[HSE06 hybrid DFT] HfZrO4 (Pc), F on O's site next to W on Hf's site, polar orthorhombic phase, Hf and Zr in alternate (001) planes, charge -1, spin 1, on the O site with 2 Hf and 1 Zr at a mean 2.11 Å, about C1 symmetry, nucleus: O with 2 Zr at 1.99 to 2.10 Å and 1 W at 2.06 Å, 2.06 Å from the atom with the most spin: ¹⁷O hyperfine coupling (Axx + Ayy + Azz)/3 = -1.27 MHz, anisotropic ¹⁷O hyperfine coupling constant b (A∥ = a + 2b) = -3.17 MHz, Voronoi spin population of the atom = 0.092 electrons, net p-electron spin within the atom's projector augmented-wave sphere = 0.030 electrons